Calculated properties

compound & space group & method & result \\
\hline
Hf2N2S & P-3m1 & PBE & volume 14.4 Å³ per atom \\
tetragonal BaO2 & I4/mmm & r2SCAN & net magnetic moment 0.00 μB per atom \\
YB12 & Fm-3m & PBEsol, Reuss's bound at 300 K & Reuss bulk modulus at 300 K by PBEsol 215.8 GPa \\
CeCdF6 & P21/m & r2SCAN & bulk modulus 69 GPa \\